Computed values

Calculations on the Cd4TeSe3(0 1 0) surface (Pmm2) (terminated by CdSe over CdSe and CdTe, from the bulk band edges) with HSE06 yield an E_vac − E_CBM of 4.69 eV.